With optB88-vdW, we obtain for AlGaN₄Sc₂ (Pmm2) (remark: doubtful: it includes the strain energy of another functional's geometry) an energy of formation of -1.44 eV per atom.
Calculations on Br₄CuGa (C2/m) (-0.5% axial strain in the [010] direction) with PBE+D3(BJ) yield a volume of 24.6 Å³ per atom.